Crystal	Symmetry	System	Theory	Remark	C_Q(⁷³Ge) [MHz]	Integrated spin magnetization in the atom's Voronoi volume [electrons]
rutile GeO2	P4_2/mnm	N replacing O next to N replacing O, charge +1, spin 1/2, about C1 symmetry, nucleus: Ge with 4 O at 1.78 to 1.91 Å and 2 N at 1.92 Å, 1.92 Å from the atom with the most spin	DD-PBE0 on HSE06 geometries	this charge is never the stable one	-28.6	0.002